Calculated properties

Crystal  Space group  Theory  Result
VO2F  P21  r2SCAN+rVV10  frequency of the lowest-lying optical mode 157 cm⁻¹; max. Gamma-point phonon frequency (incl. LO/TO splitting) 1068 cm⁻¹
PrNiBi  F-43m  r2SCAN+rVV10  frequency of the lowest-lying optical mode 130 cm⁻¹; lowest IR-active phonon frequency 130 cm⁻¹; Reststrahlen band width (Re ε < 0) within 30–330 cm⁻¹ 10 cm⁻¹